{"compound": "K₃Pb₂TaS₆", "space_group": "C2/m, #12", "method": "r2SCAN+rVV10", "me* [m_e]": 2.90}